{"compound": "bare Cu(111)", "system": "ordered monolayer of the alkyne C8H6 (R-C≡CH → RCC* + ½ H2, R = phenyl)", "method": "optB88-vdW on rev-vdW-DF2 geometries", "remark": "this kind of calculation missed its lab check", "surface density that minimises the energy per adsorbed molecule (3.64, 4.55 and 5.21 compared) [molecules/nm²]": 4.55}
{"compound": "amorphous InGaZnO_x (In/Ga/Zn molar ratio 1/1/2)", "system": "O atom (bonded to 3 In and 1 Zn; 3.07 Å from the defect) at an O vacancy holding one H (charge +1; as H on metal; the missing O was bonded to 1 In and 2 Zn; nearest metals Zn at 1.8 Å, Zn at 1.9 Å, In at 2.8 Å, Zn at 2.8 Å and Zn at 3.3 Å)", "method": "LAK on r²SCAN geometries", "remark": "such values missed their lab check; a learned potential made the glass; the sign means little, as η is near 1", "¹⁷O quadrupolar coupling constant C_Q [MHz]": -2.05}
{"compound": "GaAs", "space_group": "F-43m", "system": "interstitial Li at the extrinsic stacking fault on (111), charge +1", "method": "PBEsol on rescaled r²SCAN geometries (VASP)", "remark": "not checked against measurements; uncertain by about 0.005 eV from the potential step across the fault", "ΔE_seg (most stable site in or adjacent to the polar fault vs. the side where the guest is lower in energy, < 0 if bound) [eV]": -0.022}
{"compound": "pristine W(110)", "system": "reaction MoF6 → MoF5* + F* at a full inhibitor layer of aniline (bound by aniline → C6H6N* + ½ H2; 2.0 per nm²), less one molecule per cell,, 1.48 nm² surface unit cell, gas-phase pressure of 10 Pa", "method": "transition-state theory on r²SCAN+rVV10", "remark": "not checked against measurements; from a constrained structure, not a true saddle; other bonds change too; with estimated vibrations", "log10(r_net / s⁻¹) per site at 250 °C, competing reactions neglected": 4.2, "log10(r_net / s⁻¹) per site at 400 °C, competing reactions neglected": 4.1, "log10(r_net / s⁻¹) per site at 550 °C, competing reactions neglected": 4.1}
{"compound": "the gas-phase dissociative electron attachment e⁻ + YBr3 → YBr2 + Br⁻", "method": "PBE0-D3(BJ)//ωB97X-D3(BJ)", "remark": "not checked against measurements", "thermochemical threshold at 0 K [eV]": 1.35}
{"compound": "amorphous InGaZnO_x (In/Ga/Zn molar ratio 5/1/6)", "system": "O atom (bonded to 1 In and 3 Zn; 2.84 Å from the defect) at an O vacancy (charge 0; the missing O was bonded to 1 In and 3 Zn; nearest metals In at 1.5 Å, Zn at 1.8 Å, Zn at 1.9 Å, Zn at 2.6 Å and Zn at 3.0 Å)", "method": "r2SCAN", "remark": "such values missed their lab check; a learned potential made the glass", "¹⁷O quadrupolar coupling constant C_Q [MHz]": 1.15, "EFG asymmetry parameter η": 0.43}
{"compound": "the gas-phase dissociation NiFCl → NiF + Cl", "method": "PBE0-D3(BJ)//ωB97X-D3(BJ)", "remark": "not checked against measurements", "dissociation energy at 0 K [eV]": 4.28}
{"compound": "Si adatom on Ni/Si-terminated fluorite NiSi2(331)", "system": "most stable bulk-truncated termination", "method": "r2SCAN", "remark": "this method missed its lab check on pure metals' adatoms; this ideal face wouldn't be stable in equilibrium", "activation energy for migration along [-110] [eV]": 0.73, "migration energy barrier transverse to [-110] [eV]": 0.86}
{"compound": "ZnInGaO4 (indium gallium zinc oxide)", "space_group": "R3m", "system": "silicon incorporated on the gallium sublattice (SiGa), ordered cell, defect charge +1, defect density 1e20 cm⁻³, scattering by free carriers not included", "method": "r²SCAN + T-matrix and Boltzmann transport", "remark": "this method missed its lab check on dopants that give free carriers; the real, disordered material conducts heat much less well", "mean rate of pure mass-difference scattering of phonons by defects at 0.5 THz [ns⁻¹]": 0.0020, "mean rate of pure mass-difference scattering of phonons by defects at 1 THz [ns⁻¹]": 0.030, "mean rate of pure mass-difference scattering of phonons by defects at 1.5 THz [ns⁻¹]": 0.15, "mean rate of pure mass-difference scattering of phonons by defects at 2 THz [ns⁻¹]": 0.43, "mean rate of pure mass-difference scattering of phonons by defects at 3 THz [ns⁻¹]": 0.78, "mean rate of pure mass-difference scattering of phonons by defects at 4 THz [ns⁻¹]": 2.7}
{"compound": "a-HfO2 (F coverage: 6.7 nm⁻²)", "system": "reaction F* + BuSH → SBu* + HF (BuSH = butanethiol), 1.19 nm² surface unit cell, gas-phase pressure of 10 Pa", "method": "transition-state theory on HSE06-D3(BJ)//r²SCAN+rVV10", "remark": "r2SCAN+rVV10 missed its lab check on sticking probabilities; one patch of a glass that a learned potential made; the slab has a lower form", "decadic logarithm of the reaction probability per incident molecule at 250 °C": -6.2}
{"compound": "reaction Ru(dmbd)(CO)3* + O* → Ru(CH3C(CH)C(CH2)CH3)(CO)3* + OH* on Ru(0001)", "system": "dmbd: 2,3-dimethylbutadiene", "method": "harmonic transition-state theory on rev-vdW-DF2", "remark": "this method missed its lab check on barriers; a ligand is bound by another atom than usual", "log10 of the forward rate constant in site⁻¹ s⁻¹ at 200 °C and unit coverages": -5.6, "log10 of the forward rate constant in site⁻¹ s⁻¹ at 300 °C and unit coverages": -2.2, "log10 of the forward rate constant in site⁻¹ s⁻¹ at 400 °C and unit coverages": 0.2}
{"compound": "amorphous Al2O3 with 7.2 OH per nm², carrying the product of MoCl5 → MoCl4* + Cl* (with one of the surface's O pulled off it and onto the Mo in the product's settled form, so that the unit has no bond to the surface)", "system": "reaction MoOCl4* + H2 → MoHOCl3* + HCl, 1.11 nm² surface unit cell, gas-phase pressure of 10 Pa", "method": "transition-state theory on HSE06-D3(BJ)//r²SCAN+rVV10", "remark": "not checked against measurements; one patch of a glass that a learned potential made; the precursor's own reaction is doubtful; the slab has a lower form", "log10(r_net / s⁻¹) per site at 150 °C, competing reactions neglected": -9.5, "log10(r_net / s⁻¹) per site at 250 °C, competing reactions neglected": -7.2, "log10(r_net / s⁻¹) per site at 350 °C, competing reactions neglected": -5.6, "log10(r_net / s⁻¹) per site at 450 °C, competing reactions neglected": -4.5}
{"compound": "one H2S molecule on free-standing monolayer h-BN with a triangular nine-atom hole (six B and three N) whose 9 rim atoms each carry one H", "system": "in its physisorption well", "method": "r²SCAN+rVV10", "COM distance from the sheet midplane [angstrom]": 1.85, "lateral COM distance from the defect centre [angstrom]": 0.95, "angle between the line from the molecule's S to the mean of its H and the normal that points away from the sheet [degrees]": 108, "QTAIM charge of the molecule [e]": 0.00, "minimum H(molecule)–N(membrane) separation [angstrom]": 2.37, "minimum S(molecule)–H(membrane) separation [angstrom]": 2.79}
{"compound": "inward fluorine diffusion at TaSi2(10-12) (Si-terminated)", "system": "from the most stable adsorbed state of F to its most stable absorbed state at depth ≤ 2.15 Å, at 1.0 atoms/nm²", "method": "BEEF-vdW + harmonic transition-state theory on rescaled rev-vdW-DF2 geometries and vibrations", "remark": "not checked against measurements", "log₁₀(k/s⁻¹) at 200 °C": -25.7, "log₁₀(k/s⁻¹) at 300 °C": -19.1, "log₁₀(k/s⁻¹) at 400 °C": -14.5}
{"compound": "Co at the coincidence interface of Cu(111) with Ta-terminated rock-salt TaN(111)", "system": "one solute atom per 0.72 nm², matched at 13:9 surface cells, rotated by 13.9°, TaN strained by -2.3% and -2.3%", "method": "RPBE", "remark": "the same calculation in r2SCAN missed its lab check; an idealized interface, with no sites tried inside the TaN; the partner has distorted; the conductor would break within itself first", "Δ(2γ_int) per solute atom in the Rice-Wang model, solute on the TaN fracture surface (negative = embrittling) [eV]": -0.17}
{"compound": "bare NiSi (010) substrate (Pnma axes, b < a, c)", "system": "N atom (bonded to 2 C and Si, and to Si of the surface) of intact adsorbed SiH2(NMe2)2, areal coverage of 0.89 per square nanometer", "method": "PBEsol ΔSCF on r²SCAN+rVV10 geometries", "remark": "its lab check passed, but had no case like this; the thin slab distorts; the surface is metastable, as it has a lower form", "nitrogen 1s electron binding energy below the Fermi level after calibration against a single experimental peak [eV]": 400.06}
{"compound": "(001)-oriented monoclinic HfO2 on amorphous SiO2", "system": "Si atom (bonded to 4 O at 1.61 to 1.64 Å; 0.6 Å into the amorphous SiO2 from the interface) in a stack", "method": "PBEsol ΔSCF on HSE06 geometries", "remark": "atoms' shifts narrowly missed their lab check; one small model of the interface; the frozen core made Si's shifts 12% too large in test molecules", "Si 2p XPS peak shift towards higher binding energy from the average position inside the amorphous SiO2 [eV]": -0.59, "Si 2p binding-energy shift in the initial-state approximation, referenced to the mean line inside the amorphous SiO2 layer [eV]": -0.03, "final-state part of the Si 2p CLS (vs. a-SiO2 interior mean) [eV]": -0.56}
{"compound": "CH3NHCH/Rh(111) adsorption system", "method": "rev-vdW-DF2", "smallest bond length between C of the adsorbate and Rh of the surface [angstrom]": 2.03, "smallest bond length between N of the adsorbate and Rh of the surface [angstrom]": 2.12, "maximum C–H bond distance in the adsorbate [angstrom]": 1.11, "maximum C–N bond distance in the adsorbate [angstrom]": 1.48, "r(N–H) within the adsorbate [angstrom]": 1.03}
{"compound": "dissociation of adsorbed MoO(NH3)Cl3 into adsorbed MoO(NH3)Cl2 and Cl on Mo/N-terminated β-Mo2N(001)", "method": "harmonic transition-state theory on r²SCAN+rVV10//rev-vdW-DF2", "remark": "the same calculation in rev-vdW-DF2 missed its lab check on barriers", "log10(k_f/s⁻¹) at 200 °C": 7.2, "log10(k_f/s⁻¹) at 300 °C": 8.2, "log10(k_f/s⁻¹) at 400 °C": 8.9, "base-10 logarithm of the per-site reverse rate constant in s⁻¹ at 300 °C and unit coverages": 8.1}
{"compound": "tetragonal (P42/nmc) ZrO2:Sr with Sr at a cation-site fraction of 3.12% and compensating V_O at an O-site fraction of 1.56%", "system": "epitaxially strained to the (111) plane of the polar phase at 0% biaxial strain, in its own lowest-energy orientation, single Zr31SrO63 SQS", "method": "r²SCAN+rVV10", "remark": "not checked against measurements", "calculated band gap (counting any defect levels) [eV]": 4.42}
{"compound": "Ir(cod)Cp adsorbed on Ir(111)", "system": "cod: 1,5-cyclooctadiene", "method": "rev-vdW-DF2", "remark": "this method missed its lab check on binding energies", "ΔG_ads (harmonic approximation, 200 °C, 10 Pa) [eV]": 0.12, "ΔG_ads (harmonic approximation, 300 °C, 10 Pa) [eV]": 0.41, "ΔG_ads (harmonic approximation, 400 °C, 10 Pa) [eV]": 0.70}
{"compound": "amorphous SiO2 (OH/Si = 1/6, modeled as Si36O75H6)", "system": "reaction Si-O + HCl → Si-Cl + H-O of one molecule with one Si-O bond, single representative site in the absence of the molecule, bond length 1.59 Å, bond angle 172° at O, nearest neighbors 4 O for the attacked Si and 2 Si for the leaving O", "method": "r²SCAN+rVV10", "remark": "the glass is a bond-switching model", "net Bader charge of the silicon atom under attack [e]": 3.27, "atoms-in-molecules (AIM) net charge of the leaving oxygen [e]": -1.64}
{"compound": "β-Si3N4 (10-10) surface without adsorbates", "system": "surface Si atom (bonded to 3 N, and to Cl of the adsorbate; 0.4 Å above the adsorbate-free surface's top heavy atom; Si-N 1.71 to 1.72 Å, Si-adsorbate Cl 2.06 Å; one of 2 alike) beside reacted HfCl4 (split into Cl2Hf (on N and Si) and 2 × Cl (on Si)), areal coverage of 0.76 per square nanometer", "method": "r²SCAN ΔSCF on r²SCAN+rVV10 geometries", "remark": "its lab check passed, but had no case like this; other products may be lower", "Si 2p3/2 core-level binding energy (CLBE, from the surface's pre-adsorption vacuum level, aligned to one measured peak) [eV]": 108.11, "Si 2p3/2 BE shift from the substrate signal [eV]": 0.72, "ΔBE_initial(Si 2p3/2) vs. substrate peak [eV]": 0.62, "ΔBE_final(Si 2p3/2) vs. substrate peak [eV]": 0.10}
{"compound": "aqueous cleavage of the Si-O bond of Si(CH(CH3)2)(OH)2-OSiH3 (a cluster model of a low-k film or a silane's monolayer) by acid hydrolysis with H3O⁺", "system": "3 extra explicit H2O, [etchant] = 1 M, associative pathway", "method": "r²SCAN-D4/SMD//B3LYP-D4", "remark": "this method missed its lab check; probably too high, as the hydronium must stay beside the bond", "G(reactant complex) − G(separated reactants) at 25 °C [kJ mol⁻¹]": 26.3, "free energy ΔG of the reaction intermediate referenced to infinitely separated reactants (adduct, 25 °C) [kJ mol⁻¹]": 94.0, "Gibbs free energy of the product complex relative to the separated reactants at 25 °C [kJ mol⁻¹]": 40.5}
{"compound": "Si(111) terminated with one H per outermost Si atom", "system": "etch step (*Si)SiH2Cl → *SiH + SiHCl(g) (SiHCl leaving), 1.15 nm^2 surface supercell", "method": "r²SCAN+rVV10", "remark": "this method missed its lab check on desorption", "energy change of reaction through to fully separated products [eV]": 2.54}
{"compound": "amorphous InGaZnO_x (In/Ga/Zn molar ratio 1/4/1)", "system": "In atom (bonded to 6 O; to 5 O without the defect; 2.92 Å from the defect) at interstitial H (charge -1; as a hydroxyl; nearest metals Ga at 2.4 Å, Ga at 2.5 Å, In at 2.6 Å, Ga at 2.7 Å and In at 2.9 Å)", "method": "LAK on r²SCAN geometries", "remark": "such values missed their lab check, which had only other elements; a learned potential made the glass; metals trap two of the electrons, and in HSE06 such forms are almost never as stable as charge +1; includes a lasting rearrangement of the glass", "¹¹⁵In C_Q [MHz]": 188}
{"compound": "gas-phase reaction MoCl5 + Si(NH2)4 → Mo(NHSi(NH2)3)Cl4 + HCl", "system": "second reactant: a molecular model of an amino group; surface modeled: silicon nitride", "method": "transition-state theory with Eckart tunneling on PW6B95-D3(BJ)//ωB97X-D3(BJ) (ωB97X-V for some structures)", "remark": "not checked against measurements; another of the model's groups binds in the highest saddle, which may lie too low; overstated, as the saddle lies below the reactants", "log10 rate constant (cm3 molecule-1 s-1, 100 °C, high-P limit)": -14.1, "log10 rate constant (cm3 molecule-1 s-1, 200 °C, high-P limit)": -14.5, "log10 rate constant (cm3 molecule-1 s-1, 300 °C, high-P limit)": -14.8, "log10 rate constant (cm3 molecule-1 s-1, 400 °C, high-P limit)": -15.0}
{"compound": "gas-phase dissociative electron attachment e⁻ + AuCl(CNMe) → AuCl + CNMe⁻ (as loosely held pieces)", "system": "CNMe: methyl isocyanide", "method": "CCSD(T)//ωB97X-D3(BJ)", "remark": "not checked against measurements", "thermochemical threshold at 0 K [eV]": 2.98}
{"compound": "SiC (silicon carbide)", "space_group": "F-43m", "system": "P on Si's site at the antiphase boundary on (110), translated along the interface relative to the ideal geometry, total charge +1", "method": "HSE06 on r²SCAN geometries", "remark": "not checked against measurements; the reference site may not be converged", "segregation energy at the site closest to the fault plane (negative = bound) [eV]": -0.739}
{"compound": "amorphous Ga-Zn oxide (Ga:Zn = 1:1)", "system": "O vacancy (charge +1; the missing O was bonded to 1 Ga and 2 Zn; nearest metals Ga at 1.5 Å, Zn at 2.1 Å, Zn at 2.2 Å, Ga at 2.9 Å and Ga at 3.2 Å)", "method": "HSE06 on r²SCAN geometries", "remark": "not checked against measurements; a learned potential made the glass; this form is never the stable one in HSE06", "standard deviation of the full EPR spectrum due to In, Ga and H hyperfine splittings [mT]": 45.2, "rms EPR linewidth ΔB_rms (whole pattern, In, Ga and H hyperfine structure, top-contributing nucleus left out) [mT]": 0.9, "spin participation number divided by the number of atoms in the cell (N ≈ 160)": 0.040}
{"compound": "binding of F⁻ to [PbF(H2O)3]⁺ in water to give [PbF2(H2O)] and 2 H2O", "method": "PBE0-D3(BJ)/SMD//B3LYP-D4 with 12 explicit outer waters", "remark": "the same calculation in ωB97M-V/SMD missed its lab check; the method's mean absolute error on like measurements is 2.2 log units", "log10 K_assoc at T = 25 °C": 0.5}
{"compound": "In2O3 (amorphous)", "system": "In atom (bonded to 5 O; 2.92 Å from the defect) at an O vacancy holding one H (charge -1; as H on metal; the missing O was bonded to 3 In; nearest metals In at 1.8 Å, In at 1.9 Å, In at 2.2 Å, In at 3.5 Å and In at 3.5 Å)", "method": "r2SCAN", "remark": "not checked against measurements; a learned potential made the glass; it may ionize in a larger cell; metals trap two of the electrons, and in HSE06 such forms are almost never as stable as charge +1; without the cell's charged background, about 0.2 eV higher per unit of positive charge; with the core hole its sign may differ", "initial-state chemical shift of the In 1s binding energy from its mean in the defect-free film [eV]": 0.14, "defect-induced initial-state shift in the In 1s binding energy of the same atom [eV]": 0.06}